hydroxylated monoclinic ZrO$_2$($\bar{1}$11) with 4.5 bridging OH nm⁻², H2O adsorbed on a full inhibitor layer of acetic acid (bound by AcOH + OH* → C2H3O2* + H2O; 4.5 per nm²), cell footprint 1.33 nm², gas pressure set to 10 Pa / transition-state theory on rev-vdW-DF2//r2SCAN+rVV10 (remark: r2SCAN+rVV10 missed its lab check on layers' densities and losses) / log10(equilibrium coverage) of the molecularly adsorbed species at 250 °C, as a fraction of sites and with reactions neglected: -2.3
Si(100)-(2×1), with one OH and one H on each dimer, and every OH on the same side of the row, aniline adsorbed, 1.18 nm² cell, gas at 10 Pa / transition-state theory on HSE06-D3(BJ)//r2SCAN+rVV10 (remark: not checked against measurements) / log10(equilibrium coverage) of the molecularly adsorbed species at 250 °C, as a fraction of sites and with reactions neglected: -6.4
W(110) (clean surface), MoOCl4 adsorbed on a full inhibitor layer of acetic acid (bound by AcOH → C2H3O2* + ½ H2; 7.4 per nm²), cell footprint 1.48 nm², gas pressure set to 10 Pa / transition-state theory on rev-vdW-DF2//r2SCAN+rVV10 (remark: not checked against measurements; each molecule is taken to wait as the bound ion; the adsorbed precursor is ionized, so this holds only at about one per cell; with estimated vibrations) / log10(equilibrium coverage) of the molecularly adsorbed species at 400 °C, as a fraction of sites and with reactions neglected: -0.2
amorphous Al$_2$O$_3$ film surface with an areal OH density of 7.2/nm², MoO2Cl2 adsorbed on a full inhibitor layer of pyrrole (bound by pyrrole + OH* → C4H4N* + H2O; 2.7 per nm²), less one molecule per cell,, cell footprint 1.11 nm², gas pressure set to 10 Pa / transition-state theory on HSE06-D3(BJ)//r2SCAN+rVV10 (remark: not checked against measurements; one patch of a glass that a learned potential made; the slab has a lower form; with estimated vibrations) / log10(equilibrium coverage) of the molecularly adsorbed species at 400 °C, as a fraction of sites and with reactions neglected: -5.1